DFT results

| compound | system | theory | remark | result |
|---|---|---|---|---|
| (101)-oriented alpha-cristobalite SiO2 with 4.9 Q3 Si-OH surface sites per nm² | band of the Hf-O stretch of O bonded to Hf and O (mixed with the bend of OH bonded to Hf and Si; 2 modes per cell) at the reacting site after the step O-HfCl3* + H2O2 → O-HfCl2(OOH)* + HCl (earlier: HfCl4 binds at O-H and loses Cl as HCl), 1.6 nm² cell | DFT (PBEsol) | not checked against measurements; the product may have lower forms; less sure, as it couples to atoms that were held; rough, from few k-points | infrared intensity per cell, sum of the two in-plane polarizations 160 km/mol |
| a-InGaZnO4 with 6.9 surface OH sites per nm² | band of the bend of OH bonded to Ga and In (the lower in wavenumber of 2 such; one mode per cell) at the reacting site before the step O-ZrCl3* + H2O → O-ZrCl2(OH)* + HCl (earlier: ZrCl4 binds at O-H and loses Cl as HCl), 1.2 nm² cell | r2SCAN+rVV10 | not checked against measurements; one small patch, and a learned potential made the glass; other bonds also changed, which the equation doesn't show; less sure, as it couples to atoms that were held | infrared intensity per cell for polarization perpendicular to the surface 1.0 km/mol |
| bare GaAs(110) | band of the Ga-N stretch of N bonded to two C and Ga (mixed with the motion of the slab's own bonds; skeletal bend at N bonded to two C and Ga; the lower in wavenumber of 2 such; one mode per cell) at the reacting site after the step SiMe3(NMe2) → SiMe3* + NMe2*, 1.4 nm² cell | DFT (PBEsol) | not checked against measurements; the product may have lower forms | infrared intensity per cell for polarization perpendicular to the surface 0.8 km/mol |
| Si(111) slab with a single H atom adsorbed on every top-layer atom | band of the antisymmetric C-H stretch of CH3 bonded to Si (6 modes per cell) at the reacting site after the step Si-H* + SiMe3(NMe2) → Si-SiMe3* + HNMe2, 1.2 nm² cell | r2SCAN+rVV10 | not checked against measurements; the product may have lower forms | infrared intensity per cell for polarization perpendicular to the surface 14 km/mol |